1. Sc3InHfN5 (space group R3m), interstitial H: r2SCAN meta-GGA binding energy of a single interstitial H atom -1.41 eV, volume change on inserting one H atom 3.9 Å3, change in total magnetic moment of the cell on adding one H atom 0.00 μB